First-principles data

| compound | space group | case | functional | result |
|---|---|---|---|---|
| Sc3HfPd4(11-20) slab | R-3m | 9.3 Å slab | DFT (r2SCAN) | density of states within about 0.2 eV of the Fermi energy 0.713 states/eV per atom |
| ScPtNiGa | P-6m2 | - | DFT (r2SCAN) | formation energy per atom -0.85 eV atom⁻¹ |